Calculated properties

We ran r²SCAN on Rb2PdNiH6 (P-3m1) (on the lattice of K2PdNiH6) and found that its bulk modulus B0 is 41 GPa. We ran PBEsol on ZnMg₄S₅ (R3m, no. 160) (with the lattice vectors of Mg₄ZnSe₅) and found that its bulk modulus B0 is 31 GPa. We ran r²SCAN on LaMo2SiGeC (P4mm) and found that its bulk modulus B0 is 168 GPa. When GaIn₄P₄Sb (Imm2, no. 44) is calculated with r²SCAN, the bulk modulus B0 is 65 GPa. We ran r²SCAN on Co₃Cr (Pm3̄m, no. 221) and found that its bulk modulus B0 is 293 GPa. We ran HSE03 on MgLu2S3 (P-3m1) and found that its bulk modulus B0 is 92 GPa. We ran r²SCAN on Fe₂O₃ (Ia3̄, no. 206) (remark: doubtful) and found that its bulk modulus B0 is 198 GPa. Measurements on Fe2O3 (hematite, R-3c) find a bulk modulus of 207 GPa. We ran PET-OMat-S (machine-learned potential) on NiPt₂Fe₈Mn (Pmm2, no. 25) and found that its bulk modulus B0 is 137 GPa. We ran r²SCAN on LuBaTe₂F (P4/mmm, no. 123) and found that its bulk modulus B0 is 51 GPa. We ran SevenNet-0 (machine-learned potential) on ZnSr₂PAs (Cmc2₁, no. 36) and found that its bulk modulus B0 is 44 GPa. We ran SOGGA on SnCu₄Mg₃ (I4/mmm, no. 139) and found that its bulk modulus B0 is 87 GPa. When Pt₆Ba₂Si (C2/m, no. 12) is calculated with PET-OMat-S (machine-learned potential), the bulk modulus B0 is 107 GPa. We ran PBEsol on VTa₂O₆ (P4₂/mnm, no. 136) (remark: not the ground state) and found that its bulk modulus B0 is 208 GPa. We ran HSE06 on Al₄CoMgO₈ (F4̄3m, no. 216) and found that its bulk modulus B0 is 207 GPa. We ran LDA on Al (Fm-3m) and found that its bulk modulus B0 is 84 GPa. As measured, it has a bulk modulus of 76 GPa (fcc, 298 K, from elastic constants). We ran HSE06 on Ag₆SrSi₂ (P4/mmm, no. 123) (with the lattice vectors of CaAg₆Si₂) and found that its bulk modulus B0 is 92 GPa. We ran PET-OMat-S (machine-learned potential) on W2Ru5Al (Amm2) and found that its bulk modulus B0 is 265 GPa. We ran MACE-MPA-0 (machine-learned potential) on SnFeMn₂ (P4/mmm, no. 123) and found that its bulk modulus B0 is 105 GPa. We ran MACE-MPA-0 (machine-learned potential) on HfGd₃O (P4̄m2, no. 115) and found that its bulk modulus B0 is 88 GPa. We ran PBEsol on PbGe4O9 (C2) and found that its bulk modulus B0 is 114 GPa. We ran r²SCAN on InYOTe₂ (P4/nmm, no. 129) and found that its bulk modulus B0 is 39 GPa. We ran PET-MAD-S 1.6 (machine-learned potential) on ZnCdK₂F₆ (Fm3̄m, no. 225) and found that its bulk modulus B0 is 74 GPa. We ran MACE-MPA-0 (machine-learned potential) on K₂Se₅ (C2/m, no. 12) and found that its bulk modulus B0 is 17 GPa. When CuCoRhNb (F4̄3m, no. 216) is calculated with PBEsol, the bulk modulus B0 is 235 GPa. When ZnHgCd₂SeTe₃ (Pmm2, no. 25) is calculated with PBEsol, the bulk modulus B0 is 46 GPa. We ran PBEsol on Bi₂U (P4/nmm, no. 129) (remark: not the ground state) and found that its bulk modulus B0 is 72 GPa. We ran MACE-MPA-0 (machine-learned potential) on GaAlBe₂Si₂P₆ (P1, no. 1) and found that its bulk modulus B0 is 84 GPa. When Sr4CdS5 (I4/mmm) is calculated with PBEsol, the bulk modulus B0 is 55 GPa. We ran Stillinger-Weber (force field) on Zn₂Cd₂S₃Te (R3m, no. 160) and found that its bulk modulus B0 is 84 GPa. When GaFe₅Si₂ (I4/mmm, no. 139) is calculated with PET-OMat-S (machine-learned potential), the bulk modulus B0 is 208 GPa. When CuIrO₄ (Cmmm, no. 65) is calculated with r²SCAN, the bulk modulus B0 is 207 GPa. When Mo15Co (Pm-3m) is calculated with EAM (force field), the bulk modulus B0 is 244 GPa.